DFT results

Q: What does HSE06 on r2SCAN geometries give for a Ga atom (bonded to 4 O at 1.81 to 1.87 Å) in amorphous InGaZnO₄ with a low mass density of 4.75 g cm⁻³ (defect-free quenched configuration #7) (remark: such values missed their lab check; a learned potential made the glass)?
A: The NQCC C_Q for Ga-71 is -12.8 MHz.

Task: estimate the LAK on r2SCAN geometries result for a Ga atom (bonded to 4 O; to 5 O without the defect; 3.45 Å from the defect) at an O vacancy holding one H (charge +1; as H on metal; the missing O was bonded to 2 Ga and 2 Zn; nearest metals Ga at 1.9 Å, Zn at 2.0 Å, Zn at 2.3 Å, Ga at 2.4 Å and Ga at 3.2 Å) in amorphous Ga-Zn-O with Ga:Zn = 5:1 (remark: such values missed their lab check; a learned potential made the glass).
Answer: NQCC C_Q for Ga-71 17.4 MHz

Task: estimate the HSE06 on r2SCAN geometries result for a Ga atom (bonded to 5 O; 2.12 Å from the defect) at an O vacancy (charge +2; the missing O was bonded to 3 Ga; nearest metals Ga at 2.0 Å, Ga at 2.1 Å, Ga at 2.7 Å, Ga at 3.0 Å and Ga at 3.0 Å) in amorphous Ga₂O₃ (remark: such values missed their lab check; a learned potential made the glass).
Answer: NQCC C_Q for Ga-71 27.3 MHz

Task: estimate the r2SCAN meta-GGA result for a Ga atom (bonded to 4 O at 1.81 to 1.86 Å) in In-Ga-Zn oxide (amorphous, 1:3:2 metal atomic ratio) (defect-free quenched configuration #4) (remark: such values missed their lab check; a learned potential made the glass).
Answer: NQCC C_Q for Ga-71 16.2 MHz and η (EFG) 0.35

Q: What does HSE06 on r2SCAN geometries give for a Ga atom (bonded to 4 O; 3.67 Å from the defect) at an O vacancy (charge 0; the missing O was bonded to 2 In and 1 Ga; nearest metals Ga at 1.7 Å, In at 1.9 Å, In at 2.0 Å, Ga at 3.7 Å and In at 3.7 Å) in amorphous In-Ga-O with In:Ga = 1:1 (remark: such values missed their lab check; a learned potential made the glass; the structure isn't a minimum in HSE06; the sign means little, as η is near 1)?
A: The NQCC C_Q for Ga-71 is -4.9 MHz.

Task: estimate the HSE06 on r2SCAN geometries result for a Ga atom (with a share of the trapped electrons; neighbours O at 1.84, 1.93 and 1.99 Å; nearest metal Ga at 2.61 Å; 1.45 Å from the defect) at an O vacancy (charge 0; the missing O was bonded to 3 Ga; nearest metals Ga at 1.4 Å, Ga at 1.6 Å, Ga at 2.3 Å, Ga at 3.4 Å and Zn at 3.4 Å) in amorphous Ga-Zn-O with Ga:Zn = 2:1 (remark: such values missed their lab check; a learned potential made the glass).
Answer: NQCC C_Q for Ga-71 -26.9 MHz and η (EFG) 0.72

Q: What does HSE06 on r2SCAN geometries give for a Ga atom (bonded to 4 O; 2.88 Å from the defect) at an O vacancy (charge +2; the missing O was bonded to 3 Ga; nearest metals Ga at 2.0 Å, Ga at 2.1 Å, Ga at 2.2 Å, Ga at 2.9 Å and Ga at 3.5 Å) in In-Ga-Zn oxide (amorphous, 1:4:1 metal atomic ratio) (remark: such values missed their lab check; a learned potential made the glass; includes a lasting rearrangement of the glass; the sign means little, as η is near 1)?
A: The NQCC C_Q for Ga-71 is 13.5 MHz.

Q: What does r2SCAN meta-GGA give for a Ga atom (bonded to 4 O; 3.69 Å from the defect) at an O vacancy holding two H (charge 0; as two H on metals; the missing O was bonded to 1 In and 3 Ga; nearest metals Ga at 2.1 Å, Ga at 2.1 Å, In at 2.3 Å, Ga at 2.8 Å and In at 3.5 Å) in amorphous In-Ga-O with In:Ga = 1:5 (remark: such values missed their lab check; a learned potential made the glass)?
A: The NQCC C_Q for Ga-71 is 30.9 MHz and the η (EFG) is 0.28.

Task: estimate the LAK on r2SCAN geometries result for a Ga atom (bonded to 4 O at 1.79 to 1.94 Å) in In-Ga-Zn oxide (amorphous, 4:2:3 metal atomic ratio) (defect-free quenched configuration #5) (remark: such values missed their lab check; a learned potential made the glass).
Answer: NQCC C_Q for Ga-71 -23.6 MHz

Task: estimate the r2SCAN meta-GGA result for a Ga atom (bonded to 5 O; to 4 O without the defect; 3.51 Å from the defect) at an O vacancy (charge 0; the missing O was bonded to 1 Ga and 2 Zn; nearest metals Ga at 1.6 Å, Zn at 1.6 Å, Zn at 2.8 Å, Zn at 3.0 Å and Zn at 3.3 Å) in In-Ga-Zn oxide (amorphous, 2:1:1 metal atomic ratio) (remark: such values missed their lab check; a learned potential made the glass; the sign means little, as η is near 1).
Answer: NQCC C_Q for Ga-71 12.4 MHz and η (EFG) 0.97

Q: What does r2SCAN meta-GGA give for a Ga atom (bonded to 5 O; 3.17 Å from the defect) at interstitial H (charge +1; as a hydroxyl; nearest metals Ga at 2.4 Å, Ga at 2.4 Å, Ga at 2.7 Å, Ga at 2.8 Å and Ga at 3.2 Å) in In-Ga-Zn oxide (amorphous, 1:2:1 metal atomic ratio) (remark: such values missed their lab check; a learned potential made the glass; includes a lasting rearrangement of the glass)?
A: The NQCC C_Q for Ga-71 is -14.6 MHz and the η (EFG) is 0.21.

Q: What does r2SCAN with semicore states give for a Ga atom (bonded to 4 O at 1.81 to 1.89 Å) in amorphous In-Ga-O with In:Ga = 2:1 (defect-free quenched configuration #2) (remark: such values missed their lab check; a learned potential made the glass)?
A: The NQCC C_Q for Ga-71 is -17.9 MHz.

Q: What does LAK on r2SCAN geometries give for a Ga atom (bonded to 4 O; 2.95 Å from the defect) at an O vacancy holding one H (charge +1; as H on metal; the missing O was bonded to 2 In and 1 Ga; nearest metals Ga at 1.8 Å, In at 2.6 Å, In at 2.6 Å, Ga at 2.9 Å and In at 3.6 Å) in amorphous In-Ga-O with In:Ga = 3:1 (remark: such values missed their lab check; a learned potential made the glass; the sign means little, as η is near 1)?
A: The NQCC C_Q for Ga-71 is -9.5 MHz.

Task: estimate the HSE06 on r2SCAN geometries result for a Ga atom (with a share of the trapped electrons; neighbours O at 1.83, 1.87 and 1.96 Å; nearest metal Ga at 2.48 Å; 2.41 Å from the defect) at an O vacancy holding one H (charge -1; as H on metal; the missing O was bonded to 2 Ga and 1 Zn; nearest metals Ga at 1.9 Å, Zn at 1.9 Å, Ga at 2.4 Å, Zn at 3.2 Å and Ga at 3.3 Å) in amorphous Ga-Zn-O with Ga:Zn = 1:1 (remark: such values missed their lab check; a learned potential made the glass; metals trap two of the electrons, and in HSE06 such forms are almost never as stable as charge +1).
Answer: NQCC C_Q for Ga-71 -23.0 MHz and η (EFG) 0.58

Q: What does HSE06 on r2SCAN geometries give for a Ga atom (bonded to 4 O at 1.84 to 1.90 Å) (the lower in coupling of 2 such) in In-Ga-Zn oxide (amorphous, 3:2:1 metal atomic ratio) (defect-free quenched configuration #2) (remark: such values missed their lab check; a learned potential made the glass)?
A: The NQCC C_Q for Ga-71 is 19.4 MHz.